DFT results

r2SCAN+rVV10 gives the etch step *Pd + *F → PdF(g) (the Pd is an adatom, and takes F from the terrace) on Pd(111) with its terrace covered by 1.0 F per nm² (1.05 nm² supercell) (remark: r2SCAN+rVV10's magnetism here may be an artefact) a Pd-F separation at the saddle point (bond formed in the reaction) of 2.53 Å, a Pd-F interatomic distance at the saddle point, shorter of two bonds the reaction breaks of 2.17 Å, a r‡(Pd-F), longer of two cleaved bonds of 2.53 Å and a lower bound for the TS imaginary mode (magnitude) of 97 cm-1.